Simulation summary

the ZnSe(001)–Gd$_{3}$Si$_{5}$ interface was studied in r2SCAN with HSE06 band edges (remark: this method failed a lab check: a barrier's change between two contacts on one III–V crystal; this method failed a lab check: a barrier's change between two nitrides or other such compounds on Si or Ge; 4f levels left out), where its n-type Schottky barrier height equals 0.81 eV and its p-type Schottky barrier height equals 1.49 eV.
Within r2SCAN meta-GGA, the crystalline W$_{3}$Mo/amorphous Al$_{2}$O$_{3}$ interface (remark: a learned potential made the glass) is found to have a metal work function after separation from the dielectric of 4.658 eV and a W$_{sep}$ (unrelaxed) of 2.138 J/m2.
Within r2SCAN meta-GGA, the O-terminated diamond(001)–Ni$_{3}$Sn$_{4}$ interface is found to have a specific interfacial energy of -1.70 J/m2.
Fm-3m ScSb(100) on F-43m ZnSe(110) was studied in r2SCAN+rVV10 with HSE06 band edges (remark: this method failed a lab check: a barrier's change between two metals on one substrate), where its n-type Schottky barrier height equals 0.68 eV and its p-type Schottky barrier height equals 1.66 eV.